First-principles data

layered hexagonal GaN co-doped with 4.17 cat% Ca and 4.17 cat% Sn, held flat, zero pressure, one Ga44Ca2Sn2N48 SQS by r2SCAN+rVV10 -> effective coordination number of Ga 3.6, mean bond length of Ga 1.948 Å, effective coordination number of Ca 4.6, mean bond length of Ca 2.251 Å, effective coordination number of Sn 4.6, mean bond length of Sn 2.095 Å
Zn and Zr co-doped wurtzite GaN (8.33% and 8.33% of cation sites, respectively), (0001)-oriented film at +2% biaxial strain, single Ga40Zn4Zr4N48 special quasirandom structure by r2SCAN+rVV10 -> effective coordination number of Ga 4.0, mean bond length of Ga 1.967 Å, effective coordination number of Zn 4.0, mean bond length of Zn 2.059 Å, effective coordination number of Zr 4.0, mean bond length of Zr 2.076 Å
rs-GaN with 33.3 cation% Ca and 16.7 cation% Nb, zero pressure, one Ga24Ca16Nb8N48 SQS by r2SCAN+rVV10 -> effective coordination number of Ga 4.3, mean bond length of Ga 2.040 Å, effective coordination number of Nb 4.5, mean bond length of Nb 2.043 Å, effective coordination number of Ca 5.5, mean bond length of Ca 2.417 Å
antipolar orthorhombic (Pbca) ZrO2 with Ga on 6.25% of the cation sites and compensating vacancies on 1.56% of the O sites, clamped to the polar phase's (001) plane at -2% biaxial strain, in its own lowest orientation, one quasi-random Zr30Ga2O63 cell by r2SCAN+rVV10 -> effective coordination number of Ga 5.0, mean bond length of Ga 1.987 Å, effective coordination number of Zr 6.7, mean bond length of Zr 2.145 Å, effective coordination number of O 3.4, mean bond length of O 2.133 Å
Hf0.5Zr0.5O2 + 12.5 at.% Ga (cation basis), orthorhombic Pbca, antipolar, with 3.12% of O sites empty to balance the dopant charge, in-plane lattice fixed to the polar phase's (001) plane at -2% biaxial strain, most stable orientation of this phase, one Hf14Zr14Ga4O62 special quasirandom structure by r2SCAN+rVV10 -> effective coordination number of Ga 5.4, mean bond length of Ga 2.003 Å, effective coordination number of Hf 6.5, mean bond length of Hf 2.117 Å, effective coordination number of Zr 6.7, mean bond length of Zr 2.145 Å
gallium-doped tetragonal Hf0.25Zr0.75O2 (space group P42/nmc) with Ga on 6.25% of its cation sites and compensating vacancies on 1.56% of its O sites, zero pressure, one Zr23Hf7Ga2O63 SQS by r2SCAN+rVV10 -> effective coordination number of Ga 4.0, mean bond length of Ga 1.892 Å, effective coordination number of Zr 6.6, mean bond length of Zr 2.148 Å, effective coordination number of Hf 6.4, mean bond length of Hf 2.127 Å